DFT results

Crystal	Symmetry	Method	Result
2H-AuAlO2	No. 194	r²SCAN	electrons per atom (filled shells, Au 5d) 9.6; band centre from the valence band top (filled shells, Au 5d) -3.66 eV; electrons per atom (filled shells, Al 3p) 0.7; band centre from the valence band top (filled shells, Al 3p) -6.20 eV; electrons per atom (filled shells, O 2p) 5.1; band centre from the valence band top (filled shells, O 2p) -5.32 eV
Sr3Zn8Al3	No. 71	r²SCAN	mean Bader basin volume (Sr) 18.7 Å³; mean Bader basin volume (Zn) 21.5 Å³; mean Bader basin volume (Al) 18.4 Å³
Na3NpO4	Fmmm	r2SCAN+U	sizes of spin moments (with spin-orbit coupling, Np) 1.59 μB
C11H18N4S3	No. 4	r2SCAN+rVV10	electron density of states mass 3.2 m_e; effective density of conduction states at 300 K 1.4e+20 per cm³; distance to the next conduction band 0.00 eV; hole mass 3.2 m_e; hole density of states mass 3.8 m_e; effective density of valence states at 300 K 1.9e+20 per cm³
Zr2RuB6	Pbam	r²SCAN	unscreened plasma energy of free electrons 3.19 eV; least unscreened plasma energy over polarisations 3.12 eV; lowest plasmon 21.91 eV; sunlight absorbed by an opaque piece 44 %; daylight through a 10 nm film 27 %; width of hyperbolic range 0.00 eV
Ti4AlC2Bi	No. 187	r²SCAN	mean Bader basin volume (Ti) 10.2 Å³; mean Bader basin volume (Al) 23.7 Å³; mean Bader basin volume (C) 14.0 Å³; mean Bader basin volume (Bi) 26.7 Å³
Na8Sb2Se	No. 71	r2SCAN+rVV10	hole mass (along a) 0.30 m_e; hole mass (along b) 1.6 m_e; hole mass (along c) 7.6 m_e
Ni3Mn3S8	No. 166	r²SCAN	log moment slope with log volume 2.04; hydrostatic bulk modulus 72.8 GPa
BaCuVTe3	No. 63	r2SCAN+rVV10	electrons per atom (filled shells, Te 5s) 1.8; band centre from the Fermi level (filled shells, Te 5s) -11.12 eV; electrons per atom (filled shells, Te 5p) 4.9; band centre from the Fermi level (filled shells, Te 5p) -2.75 eV
Ir4PdAl5	No. 123	r²SCAN	reflectance (450 nm) 38 %; reflectance (550 nm) 46 %; reflectance (633 nm) 53 %; reflectance (650 nm) 54 %
Co3Pd5	No. 65	r²SCAN	mean Bader charge (Co) 0.46 e; mean Bader charge (Pd) -0.28 e
MgPd2Au8	No. 71	r²SCAN	permittivity at 633 nm (ε1) -6.3; permittivity at 633 nm (ε2) 13